We ran TASK on V_O with 2 La replacing 2 adjacent Hf near the a-HfO₂/a-In₃GaZn₂O₈ interface (within non-crystalline HfO₂, 0.1 Å from interface no. 1) (remark: one site in one model; a metastable level in HSE06; the same calculation in HSE06 missed its lab check) and found that its +2/+1 CTL referenced to the VBM of amorphous In₃GaZn₂O₈ is 0.22 eV. When an O vacancy with added N near the interface of amorphous Al2O3 on amorphous In3GaZn2O8 (0.4 Å into the amorphous In3GaZn2O8 from interface 1) is calculated with hybrid DFT (HSE06) (remark: one site in one model; this method missed its lab check), the +1/0 CTL referenced to the VBM of amorphous In₃GaZn₂O₈ is 1.11 eV.